Computed values

- amorphous InGaZnO4 of low density (5.24 g/cm³), metal with the most spin at an O vacancy (charge +1): HSE06 on r2SCAN geometries (remark: not checked against measurements; a learned potential made the glass; this method's Ga and In couplings were 30 to 70% too small in two measured radicals; the isotropic part lacks core polarization; such forms are almost never the stable ones; some sites may ionize in a larger cell) isotropic ¹¹⁵In hyperfine coupling (mean over 12 sites where that is In) 3836 MHz, minimum ¹¹⁵In a_iso across the 12 sites where that metal is indium 2002 MHz, ¹¹⁵In contact hyperfine constant (max over sites where that atom is In, N = 12) 5935 MHz, scatter (1σ) of the isotropic ¹¹⁵In hyperfine coupling (over 12 sites where that is In) 1298 MHz